Simulation summary

| formula | symmetry | case | method | remark | result |
|---|---|---|---|---|---|
| Cu6Ag(110) surface | Immm | 4.2 Å film | r2SCAN+SOC | doubtful | mean density of states in a window of roughly ±0.2 eV centred on EF 0.341 states/eV per atom |
| RhLaMgSi2(100) surface | I-4m2 | 6.2 Å film | HSE06 hybrid DFT | - | mean density of states in a window of roughly ±0.2 eV centred on EF 0.417 states/eV per atom |
| MgZr4Zn | P4/mmm | (110) surface, 8.9 Å film | SCAN+rVV10 | - | mean density of states in a window of roughly ±0.2 eV centred on EF 1.286 states/eV per atom |
| In3Pd2PtY3(10-10) surface | P-62m | 13.1 Å film | GAM | doubtful | mean density of states in a window of roughly ±0.2 eV centred on EF 0.707 states/eV per atom |
| AlNiGe(110) surface | F-43m | 5.9 Å film | HSEsol | - | mean density of states in a window of roughly ±0.2 eV centred on EF 0.297 states/eV per atom |
| Al5Cu2(101) surface | I4/mmm | 8.3 Å film | r2SCAN meta-GGA | doubtful | mean density of states in a window of roughly ±0.2 eV centred on EF 0.331 states/eV per atom |
| LaPt | Fm-3m | (110) surface, 16.8 Å film | HSE06 hybrid DFT | - | mean density of states in a window of roughly ±0.2 eV centred on EF 0.529 states/eV per atom |
| ordered Zr0.4Ti0.6C | Immm | - | HSE06 hybrid DFT | - | mean density of states in a window of roughly ±0.2 eV centred on EF 0.102 states/eV per atom |
| AlRu2Mo | - | (110)-oriented slab, about 8 Å thick, with Co for the outermost Ru | r2SCAN meta-GGA | - | mean density of states in a window of roughly ±0.2 eV centred on EF 0.709 states/eV per atom; spin polarisation in the vicinity of the Fermi level -28.95 %; maximum site-projected spin moment 1.513 μB |
| Rh2Sc3 | P-3m1 | - | OFR2 | - | mean density of states in a window of roughly ±0.2 eV centred on EF 0.741 states/eV per atom |
| InPd2Ti2(100) surface | P4/mbm | 7.4 Å film | SOGGA | - | mean density of states in a window of roughly ±0.2 eV centred on EF 1.206 states/eV per atom |
| NiRh3(110) surface | Pmmm | 6.5 Å film | HSE06 hybrid DFT | - | mean density of states in a window of roughly ±0.2 eV centred on EF 0.528 states/eV per atom; spin polarisation in the vicinity of the Fermi level -33.10 %; maximum site-projected spin moment 1.465 μB |
| AlCuCoRu(110) surface | F-43m | 6.1 Å film | HISS | doubtful: the cell's symmetry or starting geometry may have kept it from a lower structure | mean density of states in a window of roughly ±0.2 eV centred on EF 0.207 states/eV per atom; spin polarisation in the vicinity of the Fermi level 13.91 %; maximum site-projected spin moment 1.933 μB |
| PdMnP | P4/nmm | - | HSE06 hybrid DFT | - | mean density of states in a window of roughly ±0.2 eV centred on EF 0.332 states/eV per atom; spin polarisation in the vicinity of the Fermi level 14.71 %; maximum site-projected spin moment 2.970 μB |
| Ga3V5(100) surface | I-4m2 | 3.6 Å film | HSE06 hybrid DFT | - | mean density of states in a window of roughly ±0.2 eV centred on EF 0.352 states/eV per atom |
| AuScY2(100) surface | Imm2 | 3.6 Å film | SCAN+rVV10 | - | mean density of states in a window of roughly ±0.2 eV centred on EF 1.809 states/eV per atom |
| Sn3TiSr(11-20) surface | P63/mmc | 10.4 Å film | vdW-DF-cx | - | mean density of states in a window of roughly ±0.2 eV centred on EF 0.746 states/eV per atom |
| Sn2Ni2Sr2N | C2/m | - | vdW-DF3-opt1 | - | mean density of states in a window of roughly ±0.2 eV centred on EF 0.512 states/eV per atom |
| Zn2ScLa | P4/mmm | - | v2-sregTM | - | mean density of states in a window of roughly ±0.2 eV centred on EF 1.031 states/eV per atom; mean magnitude of the group velocity on the Fermi surface 2.687 10⁵ m/s |
| CuSrGe(11-20) surface | P-6m2 | 12.5 Å film | DFT (PBEsol) | doubtful | mean density of states in a window of roughly ±0.2 eV centred on EF 0.532 states/eV per atom |
| Ta3CSe3 | R-3 | sheet, 2 layers | r2SCAN meta-GGA | - | mean density of states in a window of roughly ±0.2 eV centred on EF 0.397 states/eV per atom |
| La3Pt2NiSn3 | - | (10-10) film, about 13 Å thick (on the ordered crystal's own axes), with Y for the outermost La | DFT (PBEsol) | - | mean density of states in a window of roughly ±0.2 eV centred on EF 0.534 states/eV per atom |
| Al3AuRu2(110) surface | P4/mmm | 10.9 Å film | DFT-LDA | - | mean density of states in a window of roughly ±0.2 eV centred on EF 0.348 states/eV per atom |
| Al3AgLa3Ge2(10-10) surface | P-62m | 18.9 Å film | DFT (PBEsol) | - | mean density of states in a window of roughly ±0.2 eV centred on EF 0.484 states/eV per atom |